Simulation summary

Within r²SCAN, V10Re3Fe3Sb2 in I4/mmm is found to have a density ρ of 9.17 g cm⁻³, an energy relative to competing phases of 74 meV/atom, an atomisation energy per atom of 5.14 eV atom⁻¹ and an electronic DOS g(EF) of 0.56 per eV per atom.
Within r²SCAN, the (001) surface of Ni5AlP in P4/mmm (no spin) is found to have an E_surf of 1.71 J m-2.
The (1 1 2) surface of AlGa4CoTi in P4/mmm (no spin) was studied in r2SCAN+rVV10, where its electron work function equals 4.71 eV.
CaYPt in Pnma was studied in r²SCAN, where its density ρ equals 6.88 g cm⁻³, its energy relative to competing phases equals 10 meV/atom, its atomisation energy per atom equals 4.88 eV atom⁻¹ and its electronic DOS g(EF) equals 0.84 per eV per atom.
The (1 1 2) surface of GaCu6Ge in P4/mmm was studied in r²SCAN, where its electron work function equals 4.86 eV.
Within r2SCAN with the RPA's correction, a neutral vacancy on the nickel sublattice in base-centered orthorhombic (BCO) NiTi is found to have a RPA-corrected E_vac (most electronegative element) of 2.07 eV.
Within r²SCAN, CuGdO2 in R-3m is found to have a bulk elastic modulus of 123 GPa.
MgAs2O5 in P-1 was studied in r²SCAN, where its mean surface energy of the equilibrium morphology equals 0.57 J m-2, its proportion of the equilibrium particle surface occupied by the dominant facet type equals 24 %, its flatness of the Wulff polyhedron equals 1.01, its elongation of the Wulff shape equals 1.88, its equilibrium morphology sphericity equals 0.85 and its 5 nm particle formation energy equals -1.689 eV atom⁻¹.
Within RPBE, the (1 1 3) surface of Cd2Pd5Th in P4/mmm is found to have an E_surf of 0.96 J m-2.
Within r2SCAN+rVV10, Cs2N3Br in I4/mmm is found to have a magnetic moment per atom of 0.00 μB/atom.
Ta7Li4PoO22 in R-3 was studied in r2SCANh, where its magnetic moment per atom equals 0.00 μB/atom.
Fe3CuO6 in R3 was studied in r2SCAN+U, where its largest atom-resolved magnetic moment equals 3.90 μB, its spontaneous magnetization equals 0.35 T and its energy of the lowest non-ferromagnetic order relative to the ferromagnetic state equals -257 meV per magnetic atom.